HfPdAu2 (Pmmn), (001) surface plane, film thickness 15.0 Å by HSE06 => E_vac − EF 4.49 eV
NbVMo2 (Fm-3m), (110) surface, 6.6 Å film by HSE06 => E_vac − EF 4.75 eV